First-principles data

With r²SCAN+rVV10 with HSE06 band edges, we obtain for F on Te's site in Cs2Te3 [Cmc21] (site 8b at 0.25 0.33 0.85, in the growth that favours it most) a formation energy with Fermi level in mid gap of 0.98 eV.
With r²SCAN with HSE06 band edges, we obtain for Sn-site Al (Al_Sn) in Ag2 Mg1 S4 Sn1 [P-42m] (in the growth that favours it most) a formation energy with Fermi level in mid gap of 0.47 eV.
Calculations on a Se vacancy (V_Se) in Au1 K1 Se1 [Cmcm] (in the growth that favours it most) with r²SCAN+rVV10 with HSE06 band edges (remark: further charges may be stable) yield a formation energy with Fermi level in mid gap of 1.66 eV.
Calculations on Mg on the Ge site (Mg_Ge) in chalcopyrite MgGeAs2 (in the growth that favours it most) with r²SCAN with HSE06 band edges (remark: further charges may be stable) yield a formation energy with Fermi level in mid gap of 1.30 eV.